First-principles data

monoclinic TiV2MoO10 [P21]
functional: r2SCAN+U
relative volume change on filling with lithium: -0.2 %
average Li insertion potential vs. Li metal: 3.35 V
ΔE vs. competing phases (Li-filled host): 42 meV/atom
number of Li atoms inserted per formula unit: 1
average binding energy of interstitial Li: 3.35 eV

mullite-type Bi2Fe4O9
functional: r2SCAN+U
relative volume change on filling with lithium: 5.9 %
average Li insertion potential vs. Li metal: 1.58 V
ΔE vs. competing phases (Li-filled host): 103 meV/atom
number of Li atoms inserted per formula unit: 2
average binding energy of interstitial Li: 1.58 eV

cubic NiTc2O8 [P213]
functional: r2SCAN+U
relative volume change on filling with lithium: -0.3 %
average Li insertion potential vs. Li metal: 2.01 V
ΔE vs. competing phases (Li-filled host): 43 meV/atom
number of Li atoms inserted per formula unit: 0.25
average binding energy of interstitial Li: 2.01 eV

monoclinic nickel metavanadate [C2/c]
functional: r2SCAN+U
relative volume change on filling with lithium: -2.0 %
average Li insertion potential vs. Li metal: 2.83 V
ΔE vs. competing phases (Li-filled host): 54 meV/atom
number of Li atoms inserted per formula unit: 1
average binding energy of interstitial Li: 2.83 eV